First-principles data

compound	symmetry	system	theory	near-Fermi-level density of states (DOS, window half-width ≈ 0.4 eV) [states/eV per atom]
InZr4Ge	P4/mcc, no. 124	neutral missing zirconium atom, supercell of 24 atoms	DFT-LDA	0.943